First-principles data

* methylated a-SiO₂ representing SiOCH, with surface densities of 2.8 nm⁻² for Si-CH₃ and 1.4 nm⁻² for OH, RuO4 adsorbed on a full inhibitor layer of butyl(dimethylamino)dimethylsilane (bound by SiMe2(nBu)(NMe2) + H* → SiC6H15* + C2H7N; 0.7 per nm²), 1.45 nm² surface unit cell: rev-vdW-DF2//r2SCAN+rVV10 (remark: not checked against measurements; one patch of a glass that a learned potential made; the slab may have a lower form) molecular adsorption energy (negative if bound) -0.35 eV
* clean (110) surface of tungsten, 1,2,4-triazole adsorbed, 1.13 nm² surface unit cell: optB88-vdW//r2SCAN+rVV10 (remark: not checked against measurements) molecular adsorption energy (negative if bound) -2.04 eV
* clean (0001) surface of ruthenium, (1-ethyl-1,4-cyclohexadiene)(ethylbenzene)ruthenium adsorbed on a full inhibitor layer of 3-hexyne (bound by hexyne → C6H9* + ½ H2; 3.2 per nm²), less one molecule per cell,, 1.57 nm² surface unit cell: r2SCAN+rVV10 (remark: not checked against measurements) molecular adsorption energy (negative if bound) -0.69 eV
* a-Si₃N₄ with 4.3 NH₂/nm² and 4.3 NH/nm², MoCl5 adsorbed on a full inhibitor layer of 2,2,6,6-tetramethyl-3,5-heptanedione (enol) (bound by Hthd + NH2* → C11H19O2* + NH3; 1.7 per nm²), less one molecule per cell,, 1.16 nm² surface unit cell: r2SCAN+rVV10 (remark: not checked against measurements; one patch of a glass that a learned potential made; the adsorbed precursor is ionized, so this holds only at about one per cell; the reference layer relaxed to a lower form; the slab has a lower form) molecular adsorption energy (negative if bound) -1.14 eV